DFT results

Calculations on columbite nickel(II) niobate (on the r2SCAN+U structure) with LC-ωPBE yield a computed E_gap of 9.38 eV. Experiment gives NiNb2O6 (Pbcn) a band gap of 2.2 eV (columbite-type orthorhombic).